the reaction CH3CH2I* → C2H5* + I* on Mo(110) precovered with 8.9 Cl per nm², 1.12 nm² cell / rev-vdW-DF2 (remark: this method missed its lab check on clean surfaces' barriers; the barrier may be too high, as the path starts above the reactants' lowest state; the saddle is mainly another motion than the bond's breaking; it binds differently on the clean surface) / energy of the transition state less that on the clean surface, both relative to the gas 2.30 eV
anosovite-type Ta3N5, Ta-site Pd (Pd_Ta), 4c Wyckoff site, 6 N neighbors, mean distance 2.08 Å / HSE06 (remark: a lower state may be missing; less sure for a partly filled d or f shell) / transition level above valence band (-2/-3) 1.52 eV / transition level below conduction band (-2/-3) 0.75 eV
hydroxylated α-Al2O3(0001), with 15.3 bridging OH per nm², ordered monolayer of the aminosilane C15H35NOSi (O-H* + R-SiMe2(NMe2) → O-SiMe2R* + HNMe2, R = 11-hydroxyundecyl), 2.04 molecules per nm², 2 per cell / rev-vdW-DF2 (remark: this kind of calculation missed its lab check) / monolayer thickness (from the uncoated surface's top atom to the molecules', not counting H) 8.2 Å
a-InGaZnO (In:Ga:Zn = 4:1:1), O atom (bonded to 2 In and 1 Ga; 3.33 Å from the defect) at interstitial H (charge -1; as H on metal; nearest metals Ga at 1.6 Å, In at 2.8 Å, In at 3.1 Å, In at 3.3 Å and Ga at 3.3 Å) / HSE06 on r²SCAN geometries (remark: such values missed their lab check; a learned potential made the glass; usually not the lowest form at this charge) / quadrupole coupling C_Q of ¹⁷O 4.36 MHz
Ge(111) whose top-layer Ge atoms each carry one H, etch step (*Ge)3GeBr + HCl(g) → (*Ge)2GeBrCl + *GeH (HCl breaking the Ge-Ge back bond), 1.25 nm² supercell / HSE06-D3(BJ)//r²SCAN+rVV10 (remark: not checked against measurements) / adsorption energy before reaction (negative if bound) -0.26 eV / reaction energy (from the separated reactants to the product) 0.61 eV
NbOI2-structured monolayer TaOCl2, after relaxation of an initially polar structure / HSE06 on r²SCAN+rVV10 geometries (remark: not checked against measurements; it has no polar well) / valence band maximum relative to the vacuum above (at S) -6.391 eV / conduction band minimum relative to the vacuum above (at Y) -4.514 eV
clean Co(0001) single-crystal surface, ordered monolayer of the carboxylic acid C11H5F17O2 (R-COOH → RCOO* + ½ H2, R = 1H,1H,2H,2H-perfluorodecyl), surface density 3.17 molecules per nm², 1 in each cell / BEEF-vdW on rev-vdW-DF2 geometries (remark: not checked against measurements) / reaction energy per molecule (from the uncoated surface and the gas, negative if favourable) -1.58 eV / work function of the uncoated surface 5.14 eV
B diffusion along the Σ11 (113)[1-10] symmetric tilt grain boundary in fcc Ir / PBEsol (remark: the same calculation in r2SCAN missed its lab check) / migration barrier of the interstitial B (along [1-10]) 2.39 eV / migration barrier of the interstitial B (along [33-2]) 2.81 eV
Li-doped polar orthorhombic HfO2 (Pca2₁) with Li on 6.25% of cation sites and charge-compensating vacancies on 4.69% of O sites, 0 GPa, Hf30Li2O61 quasirandom supercell, single configuration / HSE06 (remark: not checked against measurements) / mean optical permittivity 4.24
reaction RuCp2* → Ru(cyclo[CCHCHCHCH])(Cp)* + H* on Ru(0001) precovered with 3.8 NH per nm², supercell area of 1.59 nm² / harmonic transition-state theory on rev-vdW-DF2 (remark: this method missed its lab check on clean surfaces' barriers; any barrier to entering the layer is left out; may be too fast, as any rise to the separated fragments isn't counted) / log10 of the reaction probability per collision from the gas (300 °C, if the layer doesn't block it) -0.2
MgCl2(10-14) slab, ligand transfer Cl* + CF3COOH → CF3COO* + HCl, which hands CF3COO to a top Mg atom (originally bonded to 5 Cl), 1.56 nm² supercell / rev-vdW-DF2//r²SCAN+rVV10 (remark: r2SCAN+rVV10 missed its lab check on barriers; a lower path may exist) / activation barrier (from the adsorbed state) 0.61 eV / transition-state energy (relative to the separated reactants) -0.31 eV / reverse barrier (from the adsorbed products) 0.08 eV / overall barrier (largest rise from any state to a later one, desorption included) 0.85 eV
Rh(acac)(cod) adsorbed on Rh(211) precovered with 7.9 NH per nm², 1.78 nm² cell, acac: acetylacetonate, cod: 1,5-cyclooctadiene / rev-vdW-DF2 / longest C-C bond length within the adsorbate 1.54 Å / Rh-O bond length within the adsorbate 2.06 Å / C-O bond length within the adsorbate 1.29 Å / longest Rh-C bond length within the adsorbate 2.13 Å
amorphous In-Zn oxide (In:Zn = 1:3), O atom (bonded to 1 In and 3 Zn; to 1 In and 4 Zn without the defect; 3.19 Å from the defect) at an O vacancy holding two H (charge 0; as two H on metals; the missing O was bonded to 1 In and 3 Zn; nearest metals In at 2.0 Å, Zn at 2.1 Å, Zn at 2.1 Å, Zn at 2.3 Å and In at 3.3 Å) / r2SCAN (remark: not checked against measurements; a learned potential made the glass; with the core hole its sign may differ) / initial-state O 1s binding-energy shift (relative to its element's mean in the defect-free film) 0.05 eV / initial-state O 1s binding-energy shift (relative to the same atom without the defect) -0.10 eV
monoclinic HfO2 (P21/c), C on O's site next to S on O's site, charge -1, spin 1/2, on the O site with 4 Hf at a mean 2.20 Å and the O site with 3 Hf at a mean 2.08 Å, about C1 symmetry, nucleus: O with 4 Hf at 2.12 to 2.31 Å, 2.76 Å from the atom with the most spin / PBEsol on HSE06 geometries (remark: this charge is never the stable one) / isotropic ¹⁷O hyperfine coupling a -4.71 MHz / axial ¹⁷O hyperfine coupling b (A∥ = a + 2b) -2.18 MHz / quadrupole coupling eQVzz/h of ¹⁷O -0.89 MHz / net spin on the atom (in its Voronoi cell) 0.013 electrons
bare amorphous InGaZnO4, recoil ejection of O from the surface, kick along the outward normal to the O atom, which has 2 O-Ga bonds to the surface and lies 0.38 Å below the highest atom, 1.16 nm² cell at 0 K, one trajectory after a recoil of 7.416 eV / r²SCAN molecular dynamics (remark: a learned potential made the glass) / kinetic energy of the O along the normal (at 5.94 fs) 5.61 eV / kinetic energy of the O along the normal (at 13.4 fs) 2.82 eV / kinetic energy of the O along the normal (at 23.64 fs) 1.74 eV / kinetic energy of the O along the normal (at 33.7 fs) 1.27 eV / kinetic energy of the O along the normal (at 49.91 fs) 0.90 eV / kinetic energy of the O along the normal (at 65.3 fs) 0.76 eV
2H-MoSe2 (P63/mmc), Sr on Mo's site / DD-RSH-CAM / distance from the Sr atom to its nearest neighbour, Se (charge 0) 2.76 Å / displacement of the Sr atom from the lattice site (charge 0) 0.20 Å / distance from the Sr atom to its nearest neighbour, Se (charge -1) 2.79 Å / displacement of the Sr atom from the lattice site (charge -1) 0.02 Å / distance from the Sr atom to its nearest neighbour, Se (charge -2) 2.79 Å / displacement of the Sr atom from the lattice site (charge -2) 0.03 Å
Al at the coincidence interface of Ru(0001) with two sheets of graphene, substituting for Ru 1.2 Å from the interface plane, one solute atom per 0.82 nm², matched at 13:16 surface cells, rotated by 13.9°, graphene strained by -1% and -1% / r²SCAN+rVV10 (remark: not checked against measurements; an idealized interface, with no sites tried inside the graphene) / segregation energy from a substitutional site in bulk Ru (negative if bound) -0.78 eV
the reaction Hf(NH3)CpCl3* → HfCpCl3* + NH3* on Hf/N-terminated HfN(100) / harmonic transition-state theory on rev-vdW-DF2 (remark: this method missed its lab check on barriers; the barrier may be far too high, as the path may not begin at the reactant's lowest pose) / log10 of the backward rate constant in s⁻¹ (300 °C, per site at unit coverages) 3.5
quartz (SiO2) (P3_221), S-Zr pair (S_O–Zr_Si), charge -1, spin 1/2, about C1 symmetry, nucleus: S with 1 Si at 2.02 Å and 1 Zr at 2.47 Å, part of the defect, 2.47 Å from the atom with the most spin / PBEsol on HSE06 geometries / quadrupole coupling eQVzz/h of ³³S -15.0 MHz / net spin on the atom (in its Voronoi cell) 0.056 electrons
a shorted capacitor of polar (Pca21) HfO2 (111) between Ru(0001) electrodes, 6 cation planes thick, hcp Ru strained to fit the film, abrupt single-domain model, polarization counted from cubic fluorite, with 1/2 O removed and 1/2 N added for each outermost cation at its top interface, polarized away from the top interface / PBEsol with a finer k-mesh on r²SCAN+rVV10 geometries (remark: the same calculation in HSE06 missed its lab check) / electron barrier (interface that the polarization points away from) 1.78 eV / electron barrier (interface that the polarization points toward) 2.03 eV / hole barrier (interface that the polarization points away from) 2.60 eV / hole barrier (interface that the polarization points toward) 2.34 eV
Ti_Ga with added H near the a-HfO2/a-InGaZnO4 interface, in the amorphous InGaZnO4, 2.9 Å away from interface 1 / HSE06 (remark: one site in one model; shallow levels aren't counted) / stable charge across the gap of amorphous InGaZnO4 2 e
dissociation of adsorbed AlH3F into AlH2F* and H* on Al-terminated ZrAl3(110) (D0₂₃ structure) / r²SCAN+rVV10//rev-vdW-DF2 (remark: the same calculation in rev-vdW-DF2 missed its lab check; the saddle is mainly another motion than the bond's breaking) / activation barrier from the adsorbed reactant 0.07 eV
bare hexagonal La2O3(0001) surface, F atom (bonded to 3 La of the surface) of reacted F2 (split into 2 × F (on La)), adsorbate coverage of 0.83 per nm² / PBEsol ΔSCF on r²SCAN+rVV10 geometries (remark: its lab check passed, but had no case like this; other products may be lower; a little less sure, as it converged slowly) / core-level F 1s binding energy (from the vacuum level of the adsorbate-free surface, calibrated to one measured line) 688.18 eV
diffusion of the pair of substitutional Sb and a vacancy on Si sites along the (112)[1-10] symmetric tilt grain boundary in C11b MoSi2 / RPBE (remark: not checked against measurements) / segregation energy from the same defect in bulk MoSi2 (negative if bound) -2.97 eV
a-InGaZnO (In:Ga:Zn = 1:4:1), O atom (bonded to 1 In and 2 Ga; 3.85 Å from the defect) at an O vacancy (charge +2; the missing O was bonded to 2 Ga and 1 Zn; nearest metals Ga at 1.9 Å, Zn at 2.1 Å, Ga at 2.6 Å, Ga at 3.4 Å and Ga at 3.4 Å) / r2SCAN (remark: such values missed their lab check; a learned potential made the glass; includes a lasting rearrangement of the glass) / quadrupole coupling C_Q of ¹⁷O 4.83 MHz / field-gradient asymmetry η 0.47
interstitial H in amorphous In-Sn-Zn oxide (In:Sn:Zn = 4:1:1), 150-atom sample no. 3 / HSE06 + transition-state theory with r²SCAN prefactors (remark: a learned potential made the glass; the activation energy is too high, to judge by measurements on In-Ga-Zn oxides) / log10 of the defect's diffusivity in cm²/s (charge +1, at 100 °C) -17.6 / log10 of the defect's diffusivity in cm²/s (charge +1, at 200 °C) -14.0 / log10 of the defect's diffusivity in cm²/s (charge +1, at 300 °C) -11.7 / log10 of the defect's diffusivity in cm²/s (charge +1, at 400 °C) -10.1
interstitially incorporated Rh in amorphous GeS2, total charge 0, sample mean over the set of cells / r2SCAN (remark: a learned potential made the glass) / Bader charge of Rh (at the transition state of migration) 0.52 e / net spin moment (at the transition state of migration) 1 μB / distance from Rh to its nearest atom (at the transition state of migration) 2.31 Å / strain energy of the glass (at the transition state of migration) 2.37 eV
hydroxylated wurtzite ZnO(10-10), with 3.0 terminal OH, 3.0 bridging OH and 3.0 H2O per nm², surface O atom (bonded to H and Zn, and to Mg of the adsorbate; 0.1 Å above the adsorbate-free surface's top heavy atom) beside the adsorbed product of the step O-H* + MgCp2 → O-Mg(C5H5)* + CpH, coverage 0.75 per nm² / HSE06 ΔSCF on r²SCAN+rVV10 geometries (remark: its lab check passed, but had no case like this; the product may have lower forms) / core-level O 1s binding energy (from the vacuum level of the adsorbate-free surface, calibrated to one measured line) 536.02 eV / core-level O 1s binding-energy shift (relative to the substrate's own line) 1.07 eV
Ta (Im-3m), randomly placed Cu atoms on Ta sites, 12.0 per 100 lattice sites / PBEsol / shortest distance from Cu to the nearest Cu 2.60 Å / shortest distance from Cu to the nearest Ta 2.64 Å / shortest distance from Ta to the nearest Ta 2.70 Å
aqueous Zn(OH)(H2O)2-TeH + HF reaction (Zn–Te cleavage, ZnTe cluster model), plus 3 explicit H2O, etchant conc. 1 M, route beginning with attachment of the incoming group to the metal / B3LYP-D4/C-PCM (remark: this method missed its lab check; a structure keeps a stray imaginary mode; the metal has fewer neighbors than in many solids, so may react far more easily than its film; the metal may hold too few waters; ωB97M-V's barriers on metals are below measured ones) / Gibbs energy rise at 25 °C (between the two points that set ωB97M-V's barrier) 59.4 kJ/mol
amorphous In-Ga-Zn oxide (In:Ga:Zn = 2:1:2), In atom (bonded to 6 O at 2.07 to 2.28 Å), defect-free, quenched sample 7 / r2SCAN (remark: such values missed their lab check, which had only other elements; a learned potential made the glass) / quadrupole coupling C_Q of ¹¹⁵In -171 MHz / field-gradient asymmetry η 0.16
Cd-doped AlAs (F-43m, 6.25% of Al sites substituted, 1.4×10²¹ cm⁻³), periodic neutral impurities, r2SCAN lattice of the undoped host, spin-orbit coupling neglected / r2SCAN (remark: the same calculation in HSE06 missed its lab check) / theoretical change in the band gap on doping (between the host-like band edges) -0.093 eV